Compound  Symmetry  Case  Functional  Remark  Result
gas-phase dissociation PH(iPr)⁻ → P(iPr) + H⁻  -  -  ωB97M-V//ωB97X-D3(BJ)  not checked against measurements  energy of dissociation at 0 K 3.56 eV
interstitial F in amorphous In-Ga-Zn-O with an In:Ga:Zn atomic ratio of 1:4:1  -  site where it relaxes to a fluoride ion in charge state -1, d(F–Ga) = 1.98, 2.32 Å, d(F–In) = 2.20 Å, E$_{F}$ = E$_{CBM}$, μ_F = ½E(F$_{2}$)  HISS  a learned potential made the glass; not checked against measurements; one site in one model; includes a lasting rearrangement of the glass  formation energy in charge state -1 -4.22 eV
fcc Rh(111) / Si-terminated fluorite NiSi2(111) junction  -  written bottom/top, 13:7 surface unit cells matched, mismatch strain up to 2%, each crystal twisted by 5° from the previous one (close-packed rows)  r²SCAN  an idealized interface  interlayer separation at the Rh/NiSi$_{2}$ interface, Rh underneath 1.74 angstrom; shortest Rh-Si distance between the lower Rh and the upper NiSi$_{2}$ 2.22 angstrom; shortest Rh-Ni distance between the lower Rh and the upper NiSi$_{2}$ 2.66 angstrom
As-site-doped InAs (F-43m) with 5.6×10²⁰ Ge atoms per cm³ (3.12% of that sublattice)  -  ordered doping with neutral centers, lattice parameters constrained to undoped r2SCAN+rVV10 values, excluding spin-orbit coupling  r²SCAN  the same calculation in HSE06 missed its lab check  calculated Δ(E$_{C}$ − E$_{V}$) of the pristine host with the same density p of jellium-compensated holes 0.010 eV; shift of the absorption edge to higher energy in the dopant-free host with the same number of holes in jellium 0.405 eV; hole optical effective mass (undoped host, same hole concentration, jellium background) 0.476 m₀; unscreened Drude plasma frequency of the pure host with equivalent jellium-compensated hole doping 1.27 eV
amorphous SiO$_{2}$ with 4.1×10¹⁴ OH/cm²  -  reaction O-H* + MoCl5 → O-MoCl4* + HCl at a full inhibitor layer of trimethoxy(propyl)silane (bound by Si(nPr)(OMe)3 + H* → SiC5H13O2* + CH4O; 2.8 per nm²), 1.45 nm² surface unit cell, gas-phase pressure of 10 Pa  transition-state theory on HSE06-D3(BJ)//r2SCAN+rVV10  not checked against measurements; a higher saddle may lie on the way; one patch of a glass that a learned potential made; the slab has a lower form; with estimated vibrations  log10 of the site-normalized net reaction rate in s⁻¹ at 250 °C, with competing channels neglected -25.2; log10 of the site-normalized net reaction rate in s⁻¹ at 400 °C, with competing channels neglected -19.8; log10 of the site-normalized net reaction rate in s⁻¹ at 550 °C, with competing channels neglected -16.2
Si  Fd$\bar{3}$m, no. 227  substitutional Bi on the Si site at the interstitial-type Frank partial dislocation, Burgers vector 1/3⟨111⟩, line along ⟨110⟩, fault plane (111), core structure: 5/7 ring, with every atom fourfold, one defect per 15.4 Å of line  r²SCAN  this method missed its lab check  defect–dislocation binding energy for q = +1, positive for attraction 0.78 eV
amorphous In-Ga-Zn oxide (In:Ga:Zn = 5:1:3)  -  O atom (bonded to 3 In at 2.12 to 2.26 Å), defect-free, quenched sample 2  r2SCAN with semicore states  such values missed their lab check; a learned potential made the glass  ¹⁷O QCC (C_Q) 6.46 MHz
Mo(NH)(PF$_{3}$)$_{2}$* dissociation to MoN(PF$_{3}$)$_{2}$* and H* on the Mo/N termination of β-Mo$_{2}$N(001)  -  -  RPBE//rev-vdW-DF2  this method puts whole depositions too far uphill  reaction energy for separately adsorbed reactants and products 0.49 eV
product complex of the gas-phase protolysis ScCp3 + HI → ScCp2I + CpH  -  singlet spin state  ωB97M-V//ωB97X-D3(BJ)  not checked against measurements  relative enthalpy ΔH at 298 K (isolated reactants taken as zero) -136.3 kJ/mol
bare Mo(110)  -  ordered monolayer of the carboxylic acid C13H23F3O2 (R-COOH → RCOO* + ½ H2, R = 12,12,12-trifluorododecyl), 3.58 molecules per nm², 1 per cell  r2SCAN+rVV10 on rev-vdW-DF2 geometries  not checked against measurements  WF of the uncoated surface 4.76 eV
amorphous In-Zn oxide (In:Zn = 1:2)  -  O atom (bonded to 3 In and 1 Zn; 1.74 Å from the defect) at interstitial H (charge -1; as a hydroxyl; nearest metals Zn at 2.4 Å, Zn at 2.5 Å, In at 2.6 Å, In at 2.6 Å and In at 2.8 Å)  r²SCAN  not checked against measurements; a learned potential made the glass; it may ionize in a larger cell; metals trap two of the electrons, and in HSE06 such forms are almost never as stable as charge +1; includes a lasting rearrangement of the glass; without the cell's charged background, about 0.2 eV higher per unit of positive charge; with the core hole its sign may differ  initial-state oxygen 1s core-electron binding energy minus its mean value in the film without defects 0.02 eV; change in the atom's initial-state O 1s binding energy on introducing the defect 0.22 eV
amorphous TiO$_{2}$ with 4.1×10¹⁴ OH/cm²  -  reaction O-H* + MoO2Cl2 → O-MoO2Cl* + HCl at a full inhibitor layer of butanethiol (bound by BuSH + OH* → C4H9S* + H2O; 2.7 per nm²), less one molecule per cell,, 1.46 nm² surface unit cell, gas-phase pressure of 10 Pa  transition-state theory on HSE06-D3(BJ)//r2SCAN+rVV10  not checked against measurements; one patch of a glass that a learned potential made; with estimated vibrations  log10 of the site-normalized net reaction rate in s⁻¹ at 250 °C, with competing channels neglected 3.0; log10 of the site-normalized net reaction rate in s⁻¹ at 400 °C, with competing channels neglected 2.7; log10 of the site-normalized net reaction rate in s⁻¹ at 550 °C, with competing channels neglected 2.1
aqueous cleavage of the Ge-Si bond of Ge(OSiH3)3-SiH3 (a cluster model of SiGe under its native oxide) by F⁻  -  with 3 extra explicit water molecules and 1 M etchant, via an associative route  ωB97M-V/SMD//B3LYP-D4  this method missed its lab check  relative electronic energy of the pre-reactive complex (separated reactants set to zero) -39.1 kJ/mol; E$_{el}$(adduct intermediate) − E$_{el}$(separated reactants) -64.5 kJ/mol; electronic energy of the second transition state relative to the separated reactants (Ge-O forms, Ge-Si breaks and H transfer) 85.0 kJ/mol; electronic energy of the post-reactive complex measured from the reactants at infinite separation -85.4 kJ/mol
β-N$_{4}$Si$_{3}$  -  Vac$_{N}$–O$_{N}$ center, lowest-energy state along the hop path  r²SCAN  a rival form or path lies close; the pair may not be bound; not checked against measurements  min eig(P$_{ij}$), elastic dipole tensor, q = +2, E$_{F}$ − E$_{VBM}$ = 0 (positive for expansion) -15.0 eV; intermediate principal value of the elastic dipole tensor (positive = expansive) for charge state +2, Fermi level at the VBM -4.6 eV; maximum eigenvalue of the elastic dipole tensor P$_{ij}$ for q = +2 and E$_{F}$ = E$_{VBM}$ (positive = expansive) 8.7 eV
CHCHCHCHCH* → CHCHCHCHC* + H* on Rh(111)  -  -  rev-vdW-DF2  this method missed its lab check  transition-state energy relative to the adsorbed reactant 0.33 eV
t-HfO$_{2}$ (001) slab in vacuum (P42/nmc, 6 cation layers)  -  indices for (a, b, c) = (3.6, 3.6, 5.2) Å, 2 NH$_{3}$(ads) per 25 Å² on each side  PBEsol on r2SCAN+rVV10 geometries  not checked against measurements; it may have no barrier to the lower form; sensitive to the arrangement of H; only metastable  abs(E$_{vac}$(top face) − E$_{vac}$(bottom face)) 0.01 eV